Simulation summary

Formula  Case  Functional  Remark  Result
reaction star-C4* → CCC* + C* on Co/Si-terminated CoSi(100)  star-C4: three bare carbon atoms around a fourth  harmonic transition-state theory on rev-vdW-DF2  this method missed its lab check on barriers  base-10 logarithm of the forward reaction rate constant in s⁻¹ at 200 °C -1.9; base-10 logarithm of the forward reaction rate constant in s⁻¹ at 300 °C 0.8; base-10 logarithm of the forward reaction rate constant in s⁻¹ at 400 °C 2.7
the reaction Si(CH3)3(OC(CH3)(CHC(CH3)(O)))* → acac* + Si(CH3)3* on Mo(110)  acac: acetylacetonate  harmonic transition-state theory on rev-vdW-DF2  this method missed its lab check on barriers; it probably has a faster way to split  base-10 logarithm of the forward reaction rate constant in s⁻¹ at 200 °C 5.4; base-10 logarithm of the forward reaction rate constant in s⁻¹ at 300 °C 6.6; base-10 logarithm of the forward reaction rate constant in s⁻¹ at 400 °C 7.4; log₁₀(k_−1/s⁻¹), reverse step, per site with θ = 1 for each reacting adsorbate, T = 300 °C 0.8; log10 of the reaction probability per incident gas molecule at 300 °C 0.0
the reaction Ir(acac)* → Ir* + acac* on Si-terminated IrSi(011) (axes b < a < c)  acac: acetylacetonate  harmonic transition-state theory on r2SCAN+rVV10//rev-vdW-DF2  the same calculation in rev-vdW-DF2 missed its lab check on barriers; the barrier may be too low, as DFT didn't follow the whole path  base-10 logarithm of the forward reaction rate constant in s⁻¹ at 200 °C 2.3; base-10 logarithm of the forward reaction rate constant in s⁻¹ at 300 °C 4.1; base-10 logarithm of the forward reaction rate constant in s⁻¹ at 400 °C 5.4; log₁₀(k_−1/s⁻¹), reverse step, per site with θ = 1 for each reacting adsorbate, T = 300 °C 6.7
HCl* dissociation into Cl* and H* on O-covered Ir(111) (5.8 O atoms nm⁻²)  slab cell with a surface area of 1.03 nm²  harmonic transition-state theory on rev-vdW-DF2  this method missed its lab check on clean surfaces' barriers; an adsorbed state may be short-lived  base-10 logarithm of the forward reaction rate constant in s⁻¹ at 200 °C 11.4; base-10 logarithm of the forward reaction rate constant in s⁻¹ at 300 °C 11.6; base-10 logarithm of the forward reaction rate constant in s⁻¹ at 400 °C 11.7
reaction SiFN(CH3)2* → N(CH3)2* + SiF* on Ni-terminated δ-Ni2Si(100) (axes b < a < c)  -  harmonic transition-state theory on r2SCAN+rVV10//rev-vdW-DF2  the same calculation in rev-vdW-DF2 missed its lab check on barriers  base-10 logarithm of the forward reaction rate constant in s⁻¹ at 200 °C 0.2; base-10 logarithm of the forward reaction rate constant in s⁻¹ at 300 °C 2.5; base-10 logarithm of the forward reaction rate constant in s⁻¹ at 400 °C 4.1; log₁₀(k_−1/s⁻¹), reverse step, per site with θ = 1 for each reacting adsorbate, T = 300 °C 8.2
reaction Rh(acac)(cod)* + O* → Rh(cod)* + CH3C(O)2CHC(CH3)O* on Rh(211)  acac: acetylacetonate, cod: 1,5-cyclooctadiene  harmonic transition-state theory on rev-vdW-DF2  this method missed its lab check on barriers; a lower path, on which other bonds change too, may exist; only an estimate, as no saddle converged  log10 of the forward rate constant in site⁻¹ s⁻¹ at 200 °C and unit coverages -5.7; log10 of the forward rate constant in site⁻¹ s⁻¹ at 300 °C and unit coverages -2.5; log10 of the forward rate constant in site⁻¹ s⁻¹ at 400 °C and unit coverages -0.2; log₁₀(k_−1/s⁻¹), reverse step, per site with θ = 1 for each reacting adsorbate, T = 300 °C -6.7
reaction cyclo[C(CH2CH3)CH2CH2CHCH]* → EtCpH* + H* on Ni/Si-terminated NiSi(010) (axes b < a < c)  EtCpH: 1-ethylcyclopentadiene  harmonic transition-state theory on optB88-vdW//rev-vdW-DF2  the same calculation in rev-vdW-DF2 missed its lab check on barriers  base-10 logarithm of the forward reaction rate constant in s⁻¹ at 200 °C 8.1; base-10 logarithm of the forward reaction rate constant in s⁻¹ at 300 °C 8.9; base-10 logarithm of the forward reaction rate constant in s⁻¹ at 400 °C 9.5; log₁₀(k_−1/s⁻¹), reverse step, per site with θ = 1 for each reacting adsorbate, T = 300 °C 3.6
elementary step CHC* → C2* + H* on the Si-terminated (011) surface of PtSi (axes b < a < c)  -  harmonic transition-state theory on optB88-vdW//rev-vdW-DF2  the same calculation in rev-vdW-DF2 missed its lab check on barriers  base-10 logarithm of the forward reaction rate constant in s⁻¹ at 200 °C -8.2; base-10 logarithm of the forward reaction rate constant in s⁻¹ at 300 °C -4.6; base-10 logarithm of the forward reaction rate constant in s⁻¹ at 400 °C -2.1; log₁₀(k_−1/s⁻¹), reverse step, per site with θ = 1 for each reacting adsorbate, T = 300 °C 3.5
reaction Ru(dmbd)(CO)2* → Ru(dmbd)(CO)* + CO* on Ru(10-15)  dmbd: 2,3-dimethylbutadiene  harmonic transition-state theory on r2SCAN+rVV10//rev-vdW-DF2  the same calculation in rev-vdW-DF2 missed its lab check on barriers; a bond is so stretched that an adsorbate may be little more than its pieces; the barrier may be far too high, as the path may not begin at the reactant's lowest pose; the path may not begin at the reactant's pose  base-10 logarithm of the forward reaction rate constant in s⁻¹ at 200 °C 6.3; base-10 logarithm of the forward reaction rate constant in s⁻¹ at 300 °C 7.3; base-10 logarithm of the forward reaction rate constant in s⁻¹ at 400 °C 8.1
the reaction CH3C(C)NCHC* + O* → CH2C(C)NCHC* + OH* on Ni(111)  -  harmonic transition-state theory on r2SCAN+rVV10//rev-vdW-DF2  the same calculation in rev-vdW-DF2 missed its lab check on barriers  log10 of the forward rate constant in site⁻¹ s⁻¹ at 200 °C and unit coverages 0.7; log10 of the forward rate constant in site⁻¹ s⁻¹ at 300 °C and unit coverages 2.6; log10 of the forward rate constant in site⁻¹ s⁻¹ at 400 °C and unit coverages 4.0; log₁₀(k_−1/s⁻¹), reverse step, per site with θ = 1 for each reacting adsorbate, T = 300 °C 8.2
reaction Ni(PF3)4* → Ni(PF3)3* + PF3* on Al/Ni-terminated NiAl(110) precovered with 4.9 Al(CH3) per nm²  slab cell with a surface area of 1.64 nm²  harmonic transition-state theory on rev-vdW-DF2  this method missed its lab check on clean surfaces' barriers; only an estimate, as no saddle converged  base-10 logarithm of the forward reaction rate constant in s⁻¹ at 200 °C 4.2; base-10 logarithm of the forward reaction rate constant in s⁻¹ at 300 °C 5.5; base-10 logarithm of the forward reaction rate constant in s⁻¹ at 400 °C 6.5; log₁₀(k_−1/s⁻¹), reverse step, per site with θ = 1 for each reacting adsorbate, T = 300 °C -2.6
the reaction SiH2I2* → SiHI2* + H* on Si-terminated tetragonal MoSi2(112)  -  harmonic transition-state theory on r2SCAN+rVV10//rev-vdW-DF2  the same calculation in rev-vdW-DF2 missed its lab check on barriers  base-10 logarithm of the forward reaction rate constant in s⁻¹ at 200 °C 10.0; base-10 logarithm of the forward reaction rate constant in s⁻¹ at 300 °C 10.4; base-10 logarithm of the forward reaction rate constant in s⁻¹ at 400 °C 10.7; log₁₀(k_−1/s⁻¹), reverse step, per site with θ = 1 for each reacting adsorbate, T = 300 °C -1.3; log10 of the reaction probability per incident gas molecule at 300 °C -1.1
surface decomposition of AlF2I* to AlFI* + F* on the Al termination of Al3Ta(110)  -  harmonic transition-state theory on rev-vdW-DF2  this method missed its lab check on barriers  base-10 logarithm of the forward reaction rate constant in s⁻¹ at 200 °C 5.2; base-10 logarithm of the forward reaction rate constant in s⁻¹ at 300 °C 6.6; base-10 logarithm of the forward reaction rate constant in s⁻¹ at 400 °C 7.5; log₁₀(k_−1/s⁻¹), reverse step, per site with θ = 1 for each reacting adsorbate, T = 300 °C 12.8; log10 of the reaction probability per incident gas molecule at 300 °C 0.0
elementary step Al(CH3)Cl2* → Al(CH3)Cl* + Cl* at the Al/Sc-terminated (111) surface of Al3Sc  -  harmonic transition-state theory on RPBE//rev-vdW-DF2  -  base-10 logarithm of the forward reaction rate constant in s⁻¹ at 200 °C 11.4; base-10 logarithm of the forward reaction rate constant in s⁻¹ at 300 °C 11.6; base-10 logarithm of the forward reaction rate constant in s⁻¹ at 400 °C 11.7; log₁₀(k_−1/s⁻¹), reverse step, per site with θ = 1 for each reacting adsorbate, T = 300 °C 9.5; log10 of the reaction probability per incident gas molecule at 300 °C 0.0
cyclo[CCCHCHCH]* → CHCHCHCC* on the Al-terminated (100) slab of RuAl  -  harmonic transition-state theory on RPBE//rev-vdW-DF2  -  base-10 logarithm of the forward reaction rate constant in s⁻¹ at 200 °C -5.1; base-10 logarithm of the forward reaction rate constant in s⁻¹ at 300 °C -1.8; base-10 logarithm of the forward reaction rate constant in s⁻¹ at 400 °C 0.5; base-10 logarithm of the reverse reaction rate constant in s⁻¹ at 300 °C 9.4
the reaction SiHCl* → SiCl* + H* on Cu(111)  -  harmonic transition-state theory on RPBE//rev-vdW-DF2  -  base-10 logarithm of the forward reaction rate constant in s⁻¹ at 200 °C 10.7; base-10 logarithm of the forward reaction rate constant in s⁻¹ at 300 °C 11.0; base-10 logarithm of the forward reaction rate constant in s⁻¹ at 400 °C 11.3; log₁₀(k_−1/s⁻¹), reverse step, per site with θ = 1 for each reacting adsorbate, T = 300 °C 10.4